Computed values

formula	case	theory	remark	density of states within about 0.2 eV of the Fermi level [states/eV per atom]	spin polarisation near the Fermi level [%]	largest spin moment on one atom [μB]
BaYb2NiO5	(100) film, about 7 Å thick	DFT-PBEsol	doubtful: the cells may be in different spin or electronic states, so their differences needn't come from the stated change	1.818	-98.20	0.876